Simulation summary

Compound; Symmetry; System; Theory; Remark; Result; measured
beta-SbO2; C2/c; -; PBE+D3(BJ); doubtful: it includes the strain energy of another functional's geometry; formation energy -1.46 eV/atom; SbO2 (orthorhombic, Pna21): formation enthalpy = -1.55 eV/atom (298 K)
Cu3In2AlO6; C2/m; -; AM05; -; theoretical band gap 0.69 eV; -
ordered InP0.5As0.5; P3m1; (11-20) surface plane, 6.4 Å thick; DFT-PBE; -; surface energy 0.47 J/m2; -
Cd3HgZnTe5; Cm; (010) surface, 9.1 Å film; DFT-r2SCAN; -; ionization energy 5.40 eV; -
HfLa2BaO6; -; slab model of the (001) surface, roughly 9 angstroms thick, using the ordered phase's crystallographic axes, outermost lanthanum atoms replaced by scandium; DFT-PBEsol; -; electron affinity 2.23 eV; -
Cd2AsCl; P3m1; -; DFT-PBE; without LO-TO splitting; highest zone-center phonon frequency 199 cm-1; -
AlIn2ScO6; R3; -; LDA (VWN); doubtful; hole mass (harmonic mean over directions) 2.467 m_e; -
gallium selenide; -; neutral Se vacancy defect in a sheet, 64 atoms/cell; DFT (LDA); -; electron affinity 4.59 eV; -
Ta3Nb3C4P2; R32; -; PET-OMat-S (machine-learned potential); -; volume 15.4 Å³/atom; -
ordered Si0.75Ge0.25; P3m1; -; DFT-PBEsol; -; volume 20.6 Å³/atom; -
WC; -; (11-20) film, about 9 Å thick; DFT-PBE; -; density of states within about 0.2 eV of the Fermi level 0.496 states/eV per atom; -
InAl3N2As2; Pm; -; DFT-r2SCAN; -; density of states within about 0.4 eV of the Fermi level 0.101 states/eV per atom; -
nickel monoaluminide; P2_13; (001) surface plane, 11.6 Å thick; DFT-PBEsol; doubtful: it includes the strain energy of another functional's geometry; surface energy 2.19 J/m2; -
CrAuS2; R-3m; (11-20) surface plane, 7.1 Å thick; DFT-HSE06; -; largest spin moment on one atom 3.188 μB; -
ordered CuGa0.5Al0.5O2; Pnnm; (001) surface plane, 4.4 Å thick; HSEsol; -; electron affinity 3.32 eV; -
tantalum arsenide; I4_1md; (100) surface plane, 5.2 Å thick; DFT-r2SCAN; -; surface energy 2.45 J/m2; -
BiSbSeS2; -; nanosheet; DFT (LDA); -; electron affinity 5.52 eV; -
ordered MoS0.5SeTe0.5; P3m1; neutral Te self-interstitial, 24-atom supercell, referenced to the pure elements; PET-OMAD-S+D3(BJ) (machine-learned potential); -; formation energy 3.96 eV; -
PtGeSe; Pca2_1; (100) surface plane, 12.0 Å thick; PET-MAD-S 1.6 (machine-learned potential); -; surface energy 1.04 J/m2; -
TiSnO4; Pmn21; (100) surface, 6.2 Å film; DFT-PBEsol; -; electron affinity 5.10 eV; -
SnGeSb4Te8; C2/m; neutral Sb-on-Te antisite (site 1 of 4), 42-atom cell; rVV10; -; "mean outward shift of the defect site's first shell of neighbours -0.127 Å; largest shift of a host atom 0.134 Å"; -
ordered PbSe0.5Te0.5; R-3m; (11-20) surface plane, 9.0 Å thick; DFT (LDA); -; electron affinity 3.88 eV; -
ordered In1.5Ga0.5O3; R3; neutral In vacancy defect (site 2 of 3), 40-atom supercell, referenced to the pure elements; PET-OMat-S (machine-learned potential); -; formation energy 7.60 eV; -
β-Ni4Mo; -; -; DFT (LDA); -; formation energy -0.12 eV/atom; -
BiPtSb; R3; In-on-Bi substitution (site 1 of 2), doped with 25% indium; DFT-PBEsol; -; density of states within about 0.4 eV of the Fermi level 0.442 states/eV per atom; -
TiSi2O6; C2; -; PBEsol0; -; "theoretical widest gap near the Fermi level 6.858 eV; theoretical gap between filled and empty levels 6.858 eV"; -
Al2CS; P3m1; (11-20) surface, 5.2 Å film; HSE06@PBE; -; electron affinity 3.38 eV; -
BeCu3O4; P3m1; -; DFT-PBEsol; doubtful; largest spin moment on one atom 0.221 μB; -
ordered Hf0.25Zr0.75O2; Amm2; neutral O vacancy defect (site 4 of 6), 24 atoms/cell; DFT-PBEsol; -; "theoretical widest gap near the Fermi level 2.834 eV; theoretical gap between filled and empty levels 1.031 eV"; -
silver(II) oxide; P4_2/mmc; N-on-O substitution, doped with 12.5% nitrogen; DFT-r2SCAN; -; density of states within about 0.4 eV of the Fermi level 0.436 states/eV per atom; -
Mo2WTa2; Fmmm; (010) surface plane, 4.6 Å thick; DFT-PBEsol; -; work function 4.67 eV; -
Y2TaNbO8; C2; neutral O vacancy (site 2 of 4), 24-atom cell; DFT-PBE; -; largest shift of a host atom 0.101 Å; -